When NbRu$_{4}$Ge$_{3}$ [Pmmm, #47] is calculated with PBEsol, the formation energy is -0.29 eV per atom.
When NaIn$_{4}$I$_{5}$ [R-3m, #166] is calculated with r2SCAN, the formation energy is -0.81 eV per atom.
When KIrS$_{2}$ [R-3m, #166] is calculated with HSE06, the formation energy is -0.88 eV per atom.
When Pb$_{3}$Zn$_{4}$Se$_{7}$ [Cm, #8] is calculated with r2SCAN+SOC (remark: doubtful: it includes the strain energy of another functional's geometry), the formation energy is -0.60 eV per atom.